Simulation summary

wurtzite AlN (#186), H$_\text{i}$–Zr$_\text{Al}$ pair, +1 charge state, S = 1/2, symmetry close to Cs | DFT-HSE06 (remark: this charge is never the stable one) | sum of Al atomic spin populations: 0.06 electrons | sum of H atomic spin populations: 0.50 electrons | sum of N atomic spin populations: 0.42 electrons | sum of Zr atomic spin populations: 0.02 electrons
theta-Al$_{2}$O$_{3}$, point defect Hf$_\text{Al}$, defect charge 0, S = 1/2, Al position (6 × O, d$_{avg}$ = 1.93 Å), ~Cs point symmetry | r²SCAN on HSE06 geometries | sum of Al atomic spin populations: 0.22 electrons | sum of Hf atomic spin populations: 0.42 electrons | sum of O atomic spin populations: 0.36 electrons